Cu on the Sc sublattice at the Σ5 (210)[001] symmetric tilt GB of Cu3Au-type Al3Sc (energetically preferred site, 1.12 nm² of boundary area per solute atom) was studied in r²SCAN, where its d_min(Cu-Al) at the Cu solute equals 2.50 Å, its d_min(Cu-Sc) at the Cu solute equals 2.77 Å and its Voronoi volume V_V of solute Cu equals 15.9 Å^3.

Ag on the Ga site in IGZO (P2/m, no. 10) (Ga and Zn ordered in rows, charge +1, spin 1/2, about Cs symmetry, nucleus: O with 1 Ga at 1.86 Å, 1 Ag at 2.00 Å and 1 Zn at 2.02 Å, 3.48 Å from the atom with the most spin, mean of 2 alike) was studied in r2SCAN on HSE06 geometries, where its local spin population from Voronoi analysis equals 0.058 electrons.